{"compound": "(101)-oriented alpha-cristobalite SiO2 with 4.9 Q3 Si-OH surface sites per nm²", "system": "band of the bend of OH bonded to Si (mixed with the Si-O stretch of OH bonded to Si; motion of the slab's own bonds; the higher in wavenumber of 2 such; one mode per cell) at the reacting site after the step O-HfCl3* + H2O2 → O-HfCl2(OOH)* + HCl (earlier: HfCl4 binds at O-H and loses Cl as HCl), supercell cross-section 1.6 nm²", "method": "r2SCAN+rVV10", "remark": "the product may have lower forms", "weight of the assigned motion in the band [%]": 41}
{"compound": "uncovered (110) face of molybdenum", "system": "band of the skeletal bend at CH bonded to two C and two Mo (mixed with the Mo-C stretch of CH bonded to two C and Mo; the lower in wavenumber of 2 such; 2 modes per cell) at the reacting site after the step aniline → NHPh* + H* (aniline dissociates at a bond to H), supercell cross-section 1.1 nm²", "method": "r2SCAN+rVV10", "remark": "the product may have lower forms", "weight of the assigned motion in the band [%]": 35}